Within PBE+D3, Zn$_2$SSe [P3m1, no. 156] is found to have a mean atomic volume of 21 Å3/atom.

Within GGA-PBEsol, GaAl3N4 [Cm] (+1.2% biaxial strain in the (001) plane) is found to have a unit-cell edge length a of 11.59 Å, a b-axis lattice constant of 3.168 Å, a cell length c of 5.398 Å, a D$_{calc}$ of 3.953 g/cm³, a mean NN distance of 1.904 Å and a shortest Al–neighbor distance in the first coordination shell of 1.895 Å.

Within GGA-PBE, Ni$_2$Pt$_5$CoFe$_2$ [P4mm, no. 99] (+1% biaxial strain in the (100) plane) is found to have a total magnetic moment per atom of 1.1 μB/atom.

Within GGA-PBE, AlFeLa$_2$O$_6$ [P4/mmm, no. 123] (at 12 GPa) is found to have a DOS within ~0.2 eV of E$_F$ of 0.245 states/eV per atom, an electron spin polarization in an energy window around E$_F$ of -57.59 % and a maximum spin magnetic moment on a single atom of 2.033 μ_B.